HI* dissociation into H* and I* on Cl-covered Ir(111) (7.8 Cl atoms nm⁻²), 1.03 nm² surface supercell
functional: optB88-vdW//rev-vdW-DF2
remark: the same calculation in rev-vdW-DF2 missed its lab check on clean surfaces' barriers; the layer rearranges into a higher form than its reference, and a lower one may exist; the search may have missed a lower arrangement of the layer
barrier height from the adsorbed reactant to the transition state: 0.24 eV
E_TS − E(separately adsorbed products): 1.00 eV